{"compound": "HfNbAlC", "space_group": "P-6m2, no. 187", "method": "PW91", "density of states N(E) averaged over approximately E_F ± 0.4 eV [states/eV per atom]": 0.325}
{"compound": "Ti3Al3C5", "space_group": "P63/mmc, no. 194", "system": "under 5 GPa pressure", "method": "PBEsol", "density of states N(E) averaged over approximately E_F ± 0.4 eV [states/eV per atom]": 0.130}
{"compound": "YVAs2", "space_group": "P4/mmm, no. 123", "system": "(001) biaxial strain, ε = -1.5%", "method": "PBEsol", "density of states N(E) averaged over approximately E_F ± 0.4 eV [states/eV per atom]": 0.736, "largest single-site spin moment (m_max) [μB]": 1.874, "strain energy E_s [meV per atom]": 7.354, "⟨σ_∥⟩ (tension positive) [GPa]": -3.959}
{"compound": "HfNb3O8", "space_group": "C2/m, no. 12", "system": "fixed HfV3O8 cell", "method": "LDA", "density of states N(E) averaged over approximately E_F ± 0.4 eV [states/eV per atom]": 0.518}